Within r2SCAN meta-GGA, the (131) facet of TbCoSi2 (space group Cmcm) (remark: on (131), with the saddle 0.31 eV below the gas) is found to have a dissociative adsorption barrier of gas-phase NH3 (r2SCAN) of 0.00 eV.
Within r2SCAN meta-GGA, the (11-20) surface of Y2Mn2Co15 (space group R-3m) is found to have a surface energy σ of 2.15 J/m2.